Simulation summary

DFT-PBEsol run on Mo2NbCN2 in Pm finished: mean radius of the first coordination shell around the molybdenum site = 2.077 Å